Formula	Symmetry	System	Method	Remark	Result	expt.
monoclinic Nb3ZrN4	C2/m	-	r2SCAN	-	volume 11.1 Å³ per atom	-
monoclinic La2LuAlO6	C2/m	-3.6% uniaxial strain along [010]	r2SCAN	-	energy relative to the unstrained cell 12.72 meV/atom; uniaxial stress, positive in tension -8.742 GPa	-
orthorhombic Cs2SnBr3I3	Fmm2	-	LDA	doubtful: the gap is so narrow that the bands may be crossed or inverted	calculated smallest direct gap 0.123 eV	Cs2SnBr3I3 (cubic, Fm-3m): band gap 1.43 eV
c-sodium thioantimonate	-	-1% uniaxial strain along [111]	GW (G₀W₀@PBE)	-	calculated band gap 3.38 eV	-
monoclinic ScInSi2O7	C2	-	MACE-MPA-0 (machine-learned potential)	-	volume 12.2 Å³ per atom	-
cubic KLaHfTiO6	F-43m	-	LAK	doubtful	hole mass (harmonic mean over directions) 1.349 m_e	-
rhombohedral ScBiFe2O6	R3	-	PBEsol	-	largest spin moment on one atom 3.632 μB	-
tetragonal TiZrCN	P4/mmm	+3% uniaxial strain along [100]	PBEsol	-	lowest optical phonon at the zone centre (negative if imaginary) 220.2 cm⁻¹	-
orthorhombic SiSn	Pmm2	-	r2SCAN+D3(BJ)-ATM	-	shear modulus (Hill average) 37.24 GPa; Young's modulus (Hill average) 93.15 GPa; Poisson's ratio (Hill average) 0.251; Vickers hardness (empirical estimate) 5.624 GPa; longitudinal speed of sound in a polycrystal 4.957 km/s; transverse speed of sound in a polycrystal 2.859 km/s	-
monoclinic HfSSe	C2/m	+1.5% shear strain between [010] and [001]	PBE+D3(BJ)	-	hole mass (harmonic mean over directions) 0.269 m_e; energy relative to the unstrained cell 0.862 meV/atom; shear stress 0.800 GPa	-
tetragonal Ag (silver)	I4/mmm	-	SevenNet-l3i5 (machine-learned potential)	-	energy relative to the fcc structure 29.87 meV/atom	-
monoclinic MgZn5O6	Cm	+3.6% uniaxial strain along [001], other dimensions held	PBE	-	mean distance to the nearest neighbour 2.020 Å; shortest distance from O to its first shell of neighbours 2.005 Å; longest distance from O to its first shell of neighbours 2.044 Å	-
ScTaMo2	P2/m	-2% biaxial strain in the (001) plane	PBE	-	lattice constant a 2.781 Å; lattice constant b 4.390 Å; lattice constant c 5.683 Å; density 10.10 g/cm³; mean distance to the nearest neighbour 2.739 Å; shortest distance from Ta to its first shell of neighbours 2.725 Å	-
tetragonal SnSi4C5	I-4m2	-	PBE	-	shear modulus (Hill average) 154.0 GPa; Young's modulus (Hill average) 364.3 GPa; elastic constant C11 433.7 GPa; elastic constant C12 24.08 GPa; elastic constant C13 118.9 GPa	-
orthorhombic Cd5S4Se	Imm2	-	LDA	doubtful: it includes the strain energy of another functional's geometry	formation energy -0.63 eV per atom	-
InGa3N3Sb	P3m1	+2% biaxial strain in the (0001) plane	rev-vdW-DF2	-	lattice constant a 3.267 Å; lattice constant c 14.27 Å; density 6.140 g/cm³; mean distance to the nearest neighbour 2.110 Å; shortest distance from In to its first shell of neighbours 2.263 Å; longest distance from In to its first shell of neighbours 2.263 Å	-